Computed values

At the DFT (PBEsol) level, an AuCuSb2(10-10) slab (#164) (7.4 Å thick) shows a mean distance to the nearest neighbour of 2.623 Å, a distance between the film's outermost nuclei of 5.866 Å and a shortest distance between two atoms of 2.578 Å.
At the DFT (PBEsol) level, a Ga5P2As3(100) slab (#44) (5.9 Å thick) shows a mean distance to the nearest neighbour of 2.378 Å, a distance between the film's outermost nuclei of 4.487 Å and a shortest distance between two atoms of 2.325 Å.
According to DFT (PBE), a PdAuSn2(10-10) slab (#164) (14.6 Å thick) has a mean distance to the nearest neighbour of 2.756 Å, a distance between the film's outermost nuclei of 13.12 Å and a shortest distance between two atoms of 2.727 Å.
At the DFT (PBE) level, a (110) slab of HfRu (thickness ≈ 9 Å, Zr substituted for the outermost Hf) shows a mean distance to the nearest neighbour of 2.745 Å, a height between the outermost atoms of 6.967 Å and a distance from a replaced site to the nearest atom of the rest of the film of 2.813 Å.
According to DFT (PBE), a GaAlTeO6(100) slab (#113) (6.9 Å thick) has a mean distance to the nearest neighbour of 1.887 Å, a distance between the film's outermost nuclei of 6.640 Å and a shortest distance between two atoms of 1.780 Å.
According to DFT (PBEsol), the (11-20) surface of CuPt-ordered GaAlAs2 (R3m) (6.0 Å film) has a mean distance to the nearest neighbour of 2.453 Å, a distance between the film's outermost nuclei of 4.504 Å and a shortest distance between two atoms of 2.439 Å.
According to DFT (r2SCAN), the (100) surface of CsCNS (Pnma) (8.2 Å film) has a mean distance to the nearest neighbour of 1.795 Å, a distance between the film's outermost nuclei of 7.590 Å and a shortest distance between two atoms of 1.185 Å.
According to DFT (PBEsol), the (001) surface of Ni3Bi4 (C2/m) (10.9 Å film) has a mean distance to the nearest neighbour of 2.600 Å, a distance between the film's outermost nuclei of 8.984 Å and a shortest distance between two atoms of 2.537 Å.
At the DFT (PBEsol) level, a (100) slab of NbAsP (ca. 8 Å thick, in the ordered crystal's own setting, outermost As sites occupied by Si) shows a mean distance to the nearest neighbour of 2.394 Å, a height between the outermost atoms of 6.387 Å and a distance from a replaced site to the nearest atom of the rest of the film of 2.574 Å.
According to DFT (PBE), the (110) surface of TiCu2Al (P4mm) (10.3 Å film) has a mean distance to the nearest neighbour of 2.513 Å, a distance between the film's outermost nuclei of 8.540 Å and a shortest distance between two atoms of 2.465 Å.
At the DFT (PBEsol) level, the (0001) surface of beta-Sn3N4 (P63/m) (8.6 Å film) shows a mean distance to the nearest neighbour of 2.011 Å, a distance between the film's outermost nuclei of 7.636 Å and a shortest distance between two atoms of 1.955 Å.
At the DFT (PBEsol) level, a wurtzite mercuric sulfide(11-20) slab (#186) (6.2 Å thick) shows a mean distance to the nearest neighbour of 2.344 Å, a distance between the film's outermost nuclei of 4.411 Å and a shortest distance between two atoms of 2.340 Å.